{"compound": "V4Mn3Ni3O16", "space_group": "#155", "system": "ion: Cu, by: interstitial, directions: 1", "method": "a search for hops corrected in HSE06 (with a learned potential, which alone relaxed some or all structures)", "HSE06-calculated migration energy Em of Cu_i along the easiest route [eV]": 2.22}
{"compound": "WOTe7Cl5", "space_group": "Pcca", "system": "(210) surface", "method": "r²SCAN+rVV10", "ionization potential [eV]": 5.33}
{"compound": "La4AsP3", "space_group": "Pm-3m", "method": "r²SCAN+rVV10", "magnetization M [μ_B/atom]": 0.00}
{"compound": "Pt2CsSe3", "space_group": "#166", "method": "r2SCAN", "enthalpy of formation [eV per atom]": -0.79}
{"compound": "LaY2O4HSe", "space_group": "#166", "method": "optB86b-vdW", "crystal density [g cm⁻³]": 5.42, "energy above the lowest-energy combination of other phases [meV per atom]": 44}
{"compound": "Hf5Sn2N4", "space_group": "P-6m2", "method": "r2SCAN", "average volume per atom [Å³ per atom]": 14.7}
{"compound": "MoZnTeO6 (001) surface", "space_group": "#18", "method": "RPBE", "ΔE_H (RPBE) [eV]": 0.60}
{"compound": "Cs2LiWAsSe3", "space_group": "Cc", "method": "r2SCAN", "enthalpy of formation [eV per atom]": -0.94}